First-principles data

1. orthorhombic Y$_4$As$_3$Te (space group Pmmm, #47), I replacing Te, 1 of 4 replaced: DFT (r2SCAN) electronic density of states near the Fermi level (within about 0.4 eV) 0.261 states/eV per atom
2. tetragonal Ta$_3$Sn (space group P4/mmm, #123), neutral Sn vacancy defect, 32 atoms per supercell: DFT (r2SCAN) electronic density of states near the Fermi level (within about 0.4 eV) 0.664 states/eV per atom
3. cubic CaPt$_4$Ag (space group F$\bar{4}$3m, #216), neutral Ag-on-Pt antisite defect, 24 atoms per supercell: hybrid DFT (HSE06) electronic density of states near the Fermi level (within about 0.4 eV) 0.444 states/eV per atom
4. monoclinic Ta$_2$Nb$_3$C$_4$ (space group C2/m, #12): GAM electronic density of states near the Fermi level (within about 0.4 eV) 0.333 states/eV per atom
5. tetragonal Sr$_2$ZnGa$_4$Ge$_3$ (space group P$\bar{4}$m2, #115), neutral Ge-on-Ga antisite defect (site 3 of 3), 30 atoms per supercell: SOGGA11 electronic density of states near the Fermi level (within about 0.4 eV) 0.280 states/eV per atom
6. orthorhombic RuRhPtAl$_3$ (space group Amm2, #38): DFT (r2SCAN) electronic density of states near the Fermi level (within about 0.4 eV) 0.213 states/eV per atom
7. tetragonal CaMgAg$_5$ (space group I$\bar{4}$m2, #119): DFT (r2SCAN) electronic density of states near the Fermi level (within about 0.4 eV) 0.352 states/eV per atom
8. orthorhombic Ta$_7$Nb$_5$ (space group Cmmm, #65), Cr replacing Nb (site 3 of 3), 1 of 10 replaced: DFT (r2SCAN) electronic density of states near the Fermi level (within about 0.4 eV) 1.291 states/eV per atom
9. hexagonal Zr$_2$V$_3$Pt (space group P6$_3$/mmc, #194): hybrid DFT (HSE06) electronic density of states near the Fermi level (within about 0.4 eV) 0.593 states/eV per atom
10. hexagonal MnIr$_5$Sn$_6$ (space group P$\bar{6}$2m, #189), near configuration: hybrid DFT (HSE06) electronic density of states near the Fermi level (within about 0.4 eV) 0.354 states/eV per atom, spin polarization ratio near the Fermi energy -6.00 %, net spin magnetic moment per cell 8.195 Bohr magnetons, maximum local spin moment 4.275 Bohr magnetons
11. Zr5C4N (space group C2/m), Si substituting for C (site 2 of 2), 1 in 12: hybrid DFT (HSE06) electronic density of states near the Fermi level (within about 0.4 eV) 0.146 states/eV per atom
12. trigonal VMo$_2$CrN$_4$ (space group P3m1, #156), neutral vanadium vacancy defect, 32 atoms per supercell: DFT (r2SCAN) electronic density of states near the Fermi level (within about 0.4 eV) 0.372 states/eV per atom, spin polarization ratio near the Fermi energy 15.85 %, net spin magnetic moment per cell 13.59 Bohr magnetons, maximum local spin moment 2.381 Bohr magnetons
13. rhombohedral YPt$_4$Ga$_2$Al (space group R$\bar{3}$m, #166): DFT (r2SCAN) electronic density of states near the Fermi level (within about 0.4 eV) 0.257 states/eV per atom
14. monoclinic CaAg$_6$Al$_6$ (space group C2/m, #12), neutral Ag vacancy defect (site 2 of 3), 26 atoms per supercell: optB88-vdW electronic density of states near the Fermi level (within about 0.4 eV) 0.310 states/eV per atom
15. Ba2MgAu4Si3 (space group P-4m2): SOGGA electronic density of states near the Fermi level (within about 0.4 eV) 0.431 states/eV per atom
16. hexagonal nickel nitride, C replacing N, 1 of 6 replaced: DFT (PBEsol) electronic density of states near the Fermi level (within about 0.4 eV) 0.723 states/eV per atom